DFT results

unimolecular rate theory on PBE0-D3(BJ) gives gaseous WH2Cp2 (10 Pa in 100 Pa of N2) (remark: the same calculation in ωB97M-V missed its lab check on main-group rates; the fastest channel needs a change of spin, so may be far slower) a log10 of an upper bound on the total one-step unimolecular decomposition rate in s⁻¹ (100 °C) of -6.0, a log10 of an upper bound on the total one-step unimolecular decomposition rate in s⁻¹ (200 °C) of -0.8, a log10 of an upper bound on the total one-step unimolecular decomposition rate in s⁻¹ (300 °C) of 2.5, a log10 of an upper bound on the total one-step unimolecular decomposition rate in s⁻¹ (400 °C) of 4.8 and a temperature at which an upper bound on the total one-step unimolecular decomposition rate reaches 0.01 s⁻¹ of 175 °C.

unimolecular rate theory on PBE0-D3(BJ) gives gaseous AlBr (10 Pa in 100 Pa of N2) (remark: the same calculation in ωB97M-V missed its lab check on main-group rates) a log10 of an upper bound on the total one-step unimolecular decomposition rate in s⁻¹ (100 °C) of -53.0, a log10 of an upper bound on the total one-step unimolecular decomposition rate in s⁻¹ (200 °C) of -40.4, a log10 of an upper bound on the total one-step unimolecular decomposition rate in s⁻¹ (300 °C) of -32.2 and a log10 of an upper bound on the total one-step unimolecular decomposition rate in s⁻¹ (400 °C) of -26.4.

unimolecular rate theory on r²SCAN-D4//PBE0-D3(BJ) gives gaseous RuH2(PF3)4 (10 Pa in 100 Pa of N2) (remark: the same calculation in ωB97M-V missed its lab check on main-group rates) a log10 of an upper bound on the total one-step unimolecular decomposition rate in s⁻¹ (100 °C) of -4.9, a log10 of an upper bound on the total one-step unimolecular decomposition rate in s⁻¹ (200 °C) of -0.4, a log10 of an upper bound on the total one-step unimolecular decomposition rate in s⁻¹ (300 °C) of 2.6, a log10 of an upper bound on the total one-step unimolecular decomposition rate in s⁻¹ (400 °C) of 4.7 and a temperature at which an upper bound on the total one-step unimolecular decomposition rate reaches 0.01 s⁻¹ of 160 °C.

unimolecular rate theory on ωB97M-V//PBE0-D3(BJ) gives gaseous WOBr2 (10 Pa in 100 Pa of N2) (remark: this method missed its lab check on main-group rates; a ground state's spin is unsure) a log10 of an upper bound on the total one-step unimolecular decomposition rate in s⁻¹ (100 °C) of -39.1, a log10 of an upper bound on the total one-step unimolecular decomposition rate in s⁻¹ (200 °C) of -28.2, a log10 of an upper bound on the total one-step unimolecular decomposition rate in s⁻¹ (300 °C) of -21.2 and a log10 of an upper bound on the total one-step unimolecular decomposition rate in s⁻¹ (400 °C) of -16.3.

unimolecular rate theory on r²SCAN-D4//PBE0-D3(BJ) predicts that gaseous CH3CH(OH)CH2NCH2 (10 Pa in 100 Pa of N2) (remark: the same calculation in ωB97M-V missed its lab check on main-group rates; faster routes may be missing) has a log10 of an upper bound on the total one-step unimolecular decomposition rate in s⁻¹ (100 °C) of -17.8, a log10 of an upper bound on the total one-step unimolecular decomposition rate in s⁻¹ (200 °C) of -9.8, a log10 of an upper bound on the total one-step unimolecular decomposition rate in s⁻¹ (300 °C) of -4.6, a log10 of an upper bound on the total one-step unimolecular decomposition rate in s⁻¹ (400 °C) of -1.0 and a temperature at which an upper bound on the total one-step unimolecular decomposition rate reaches 0.01 s⁻¹ of 370 °C.

unimolecular rate theory on ωB97M-V//PBE0-D3(BJ) predicts that gaseous cyclo[C(CH(CH3)2)CH2CH2C(CH3)CHCH] (10 Pa in 100 Pa of N2) (remark: this method missed its lab check on main-group rates; faster routes may be missing) has a log10 of an upper bound on the total one-step unimolecular decomposition rate in s⁻¹ (100 °C) of -20.4, a log10 of an upper bound on the total one-step unimolecular decomposition rate in s⁻¹ (200 °C) of -12.0, a log10 of an upper bound on the total one-step unimolecular decomposition rate in s⁻¹ (300 °C) of -6.5, a log10 of an upper bound on the total one-step unimolecular decomposition rate in s⁻¹ (400 °C) of -2.6 and a temperature at which an upper bound on the total one-step unimolecular decomposition rate reaches 0.01 s⁻¹ of 420 °C.

unimolecular rate theory on ωB97M(2)//PBE0-D3(BJ) predicts that gaseous MoCl5 (10 Pa in 100 Pa of N2) (remark: the same calculation in ωB97M-V missed its lab check on main-group rates) has a log10 of an upper bound on the total one-step unimolecular decomposition rate in s⁻¹ (100 °C) of -9.1, a log10 of an upper bound on the total one-step unimolecular decomposition rate in s⁻¹ (200 °C) of -4.0, a log10 of an upper bound on the total one-step unimolecular decomposition rate in s⁻¹ (300 °C) of -1.0, a log10 of an upper bound on the total one-step unimolecular decomposition rate in s⁻¹ (400 °C) of 0.9 and a temperature at which an upper bound on the total one-step unimolecular decomposition rate reaches 0.01 s⁻¹ of 260 °C.

unimolecular rate theory on ωB97M(2)//PBE0-D3(BJ) predicts that gaseous RuOF3 (10 Pa in 100 Pa of N2) (remark: the same calculation in ωB97M-V missed its lab check on main-group rates; a ground state's spin is unsure) has a log10 of an upper bound on the total one-step unimolecular decomposition rate in s⁻¹ (100 °C) of -24.0, a log10 of an upper bound on the total one-step unimolecular decomposition rate in s⁻¹ (200 °C) of -16.0, a log10 of an upper bound on the total one-step unimolecular decomposition rate in s⁻¹ (300 °C) of -10.9, a log10 of an upper bound on the total one-step unimolecular decomposition rate in s⁻¹ (400 °C) of -7.4 and a temperature at which an upper bound on the total one-step unimolecular decomposition rate reaches 0.01 s⁻¹ of 660 °C.

unimolecular rate theory on ωB97M-V//PBE0-D3(BJ) gives gaseous NiI2 (10 Pa in 100 Pa of N2) (remark: this method missed its lab check on main-group rates; spin-orbit coupling is treated only roughly) a log10 of an upper bound on the total one-step unimolecular decomposition rate in s⁻¹ (100 °C) of -18.3, a log10 of an upper bound on the total one-step unimolecular decomposition rate in s⁻¹ (200 °C) of -12.3, a log10 of an upper bound on the total one-step unimolecular decomposition rate in s⁻¹ (300 °C) of -8.5, a log10 of an upper bound on the total one-step unimolecular decomposition rate in s⁻¹ (400 °C) of -5.8 and a temperature at which an upper bound on the total one-step unimolecular decomposition rate reaches 0.01 s⁻¹ of 630 °C.

unimolecular rate theory on PBE0-D3(BJ) predicts that gaseous ZrI3 (10 Pa in 100 Pa of N2) (remark: the same calculation in ωB97M-V missed its lab check on main-group rates; a ground state's spin is unsure) has a log10 of an upper bound on the total one-step unimolecular decomposition rate in s⁻¹ (100 °C) of -35.2, a log10 of an upper bound on the total one-step unimolecular decomposition rate in s⁻¹ (200 °C) of -25.1, a log10 of an upper bound on the total one-step unimolecular decomposition rate in s⁻¹ (300 °C) of -18.7 and a log10 of an upper bound on the total one-step unimolecular decomposition rate in s⁻¹ (400 °C) of -14.2.

unimolecular rate theory on PBE0-D3(BJ) predicts that gaseous HfCl4 (10 Pa in 100 Pa of N2) (remark: the same calculation in ωB97M-V missed its lab check on main-group rates) has a log10 of an upper bound on the total one-step unimolecular decomposition rate in s⁻¹ (100 °C) of -52.5, a log10 of an upper bound on the total one-step unimolecular decomposition rate in s⁻¹ (200 °C) of -37.8, a log10 of an upper bound on the total one-step unimolecular decomposition rate in s⁻¹ (300 °C) of -28.4 and a log10 of an upper bound on the total one-step unimolecular decomposition rate in s⁻¹ (400 °C) of -21.8.

unimolecular rate theory on ωB97M-V//PBE0-D3(BJ) gives gaseous AlFI2 (10 Pa in 100 Pa of N2) (remark: this method missed its lab check on main-group rates) a log10 of an upper bound on the total one-step unimolecular decomposition rate in s⁻¹ (100 °C) of -31.3, a log10 of an upper bound on the total one-step unimolecular decomposition rate in s⁻¹ (200 °C) of -22.1, a log10 of an upper bound on the total one-step unimolecular decomposition rate in s⁻¹ (300 °C) of -16.2 and a log10 of an upper bound on the total one-step unimolecular decomposition rate in s⁻¹ (400 °C) of -12.1.

unimolecular rate theory on CCSD(T)//PBE0-D3(BJ) predicts that gaseous Hacac (10 Pa in 100 Pa of N2, Hacac: acetylacetone (enol)) (remark: the same calculation in ωB97M-V missed its lab check on main-group rates; faster routes may be missing) has a log10 of an upper bound on the total one-step unimolecular decomposition rate in s⁻¹ (100 °C) of -33.3, a log10 of an upper bound on the total one-step unimolecular decomposition rate in s⁻¹ (200 °C) of -22.3, a log10 of an upper bound on the total one-step unimolecular decomposition rate in s⁻¹ (300 °C) of -15.2, a log10 of an upper bound on the total one-step unimolecular decomposition rate in s⁻¹ (400 °C) of -10.1 and a temperature at which an upper bound on the total one-step unimolecular decomposition rate reaches 0.01 s⁻¹ of 665 °C.

unimolecular rate theory on r²SCAN-D4//PBE0-D3(BJ) gives gaseous Al(MeCp) (10 Pa in 100 Pa of N2) (remark: the same calculation in ωB97M-V missed its lab check on main-group rates) a log10 of an upper bound on the total one-step unimolecular decomposition rate in s⁻¹ (100 °C) of -34.4, a log10 of an upper bound on the total one-step unimolecular decomposition rate in s⁻¹ (200 °C) of -23.5, a log10 of an upper bound on the total one-step unimolecular decomposition rate in s⁻¹ (300 °C) of -16.3, a log10 of an upper bound on the total one-step unimolecular decomposition rate in s⁻¹ (400 °C) of -11.3 and a temperature at which an upper bound on the total one-step unimolecular decomposition rate reaches 0.01 s⁻¹ of 725 °C.

unimolecular rate theory on ωB97M-V//PBE0-D3(BJ) predicts that gaseous SiI4 (10 Pa in 100 Pa of N2) (remark: this method missed its lab check on main-group rates) has a log10 of an upper bound on the total one-step unimolecular decomposition rate in s⁻¹ (100 °C) of -20.2, a log10 of an upper bound on the total one-step unimolecular decomposition rate in s⁻¹ (200 °C) of -13.0, a log10 of an upper bound on the total one-step unimolecular decomposition rate in s⁻¹ (300 °C) of -8.5, a log10 of an upper bound on the total one-step unimolecular decomposition rate in s⁻¹ (400 °C) of -5.4 and a temperature at which an upper bound on the total one-step unimolecular decomposition rate reaches 0.01 s⁻¹ of 565 °C.

unimolecular rate theory on ωB97M-V//PBE0-D3(BJ) gives gaseous WO2I (10 Pa in 100 Pa of N2) (remark: this method missed its lab check on main-group rates; spin-contaminated) a log10 of an upper bound on the total one-step unimolecular decomposition rate in s⁻¹ (100 °C) of -31.2, a log10 of an upper bound on the total one-step unimolecular decomposition rate in s⁻¹ (200 °C) of -22.1, a log10 of an upper bound on the total one-step unimolecular decomposition rate in s⁻¹ (300 °C) of -16.2 and a log10 of an upper bound on the total one-step unimolecular decomposition rate in s⁻¹ (400 °C) of -12.1.